Sc₂SbBi in No. 194, +0.5% isotropic strain within the (0001) plane by GGA-PBEsol => density of electronic states g(E) within roughly 0.2 eV on either side of the Fermi level 0.237 states/eV per atom, energy relative to the unstrained structure 0.406 meV per atom, ⟨σ∥⟩ (tension positive) 0.486 GPa
Ti₂Pb in No. 194 by GGA-PBEsol => V/N 18.5 Å³/atom
CSi₃ in No. 12 by r²SCAN+rVV10 => density of electronic states g(E) within roughly 0.2 eV on either side of the Fermi level 0.110 states/eV per atom
HgZn₂CdTe₄ in No. 6 by HSE => average bond length from Zn to its 4 closest atoms 2.678 Å, average bond length from Cd to its 4 closest atoms 2.826 Å
LiCdPSe₄ in No. 82 by GGA-PBEsol => C13 20.13 GPa, C33 30.23 GPa, C44 10.35 GPa, Poisson's ratio from the Hill-averaged bulk and shear moduli 0.340, polycrystalline P-wave velocity 2.805 km/s, aggregate shear-wave velocity VS 1.381 km/s
Hg₄MgSe₄Te in No. 44 by HSE => calculated smallest direct gap 0.342 eV
Li₂InGaSe₄ in No. 82 by GGA-PBEsol => lowest optical-branch frequency at the BZ center (negative for an imaginary mode) 61.57 cm^-1, mean clamped-ion dielectric constant 6.035, orientationally averaged refractive index in the long-wavelength limit 2.457
SrCa2Mg6N6 in P-31m by GGA-PBEsol => hole effective mass mh* harmonically averaged over directions 0.475 m_e, modulus of rigidity (Hill average) 76.17 GPa, Young's modulus (Voigt–Reuss–Hill average) 184.0 GPa, highest zone-center phonon frequency of the computed cell 536.4 cm^-1, mixing energy relative to SrMg₂N₂ and CaMg₂N₂ in the P3̄m1 structure 8.605 meV per atom, Poisson's ratio from the Hill-averaged bulk and shear moduli 0.208